{"formula": "(101) surface of α-cristobalite SiO2 with 4.9 Q³ silanols/nm²", "case": "band of the rock of CH3 bonded to C (mixed with the rock of CH2 bonded to C and O; the 3rd highest in wavenumber of 3 such; 3 modes per cell) at the reacting site after the step O-H* + Hf(OEt)4 → O-Hf(OEt)3* + EtOH, lateral cell size 1.6 nm²", "xc": "r2SCAN+rVV10", "remark": "not checked against measurements; the product may have lower forms", "integrated IR absorption intensity per cell, polarised along the surface normal [km/mol]": 0.5}